Simulation summary

Compound  Space group  Method  Remark  Energy of formation [eV/atom]
Rb2AgAlI6  Fm-3m, No. 225  rSCAN  doubtful: it includes the strain energy of another functional's geometry  -1.13
Pd5AgSe  P4/mmm  PBEsol  -  -0.13
NbIr2Cu  I4/mmm  HSE06  doubtful: it includes the strain energy of another functional's geometry  -0.48
B4N3P  Pm, No. 6  LDA  doubtful: it includes the strain energy of another functional's geometry  -1.03
Nb3CN2  Amm2, No. 38  HSE06  -  -0.97
HfZr2GeO8  P-42m, No. 111  PBEsol  -  -3.10
Cu3Au-type Pt3In  -  HSE06  doubtful: it includes the strain energy of another functional's geometry  -0.52
Ca3MgAg5La3  Imm2, No. 44  PBEsol  -  -0.25
Zr2Ru3PdSi3  Amm2, No. 38  r2SCAN  -  -0.80
Cd6STe5  C2/m, No. 12  MACE-MPA-0 (machine-learned potential)  -  -0.33
Au3Al  R-3m, No. 166  MACE-MPA-0 (machine-learned potential)  -  -0.18
YTa2Rh3  P4/mmm  HSE06  -  -0.66
NaFe2IO6  R3, No. 146  PBEsol  -  -1.09
CsRbIn2O2  Cm, No. 8  PBEsol  -  -1.10
Ta3RuCd2  P4/mmm, No. 123  PBEsol  -  0.11
Mg3ZnSeTe3  Pm, No. 6  MACE-MPA-0 (machine-learned potential)  -  -0.86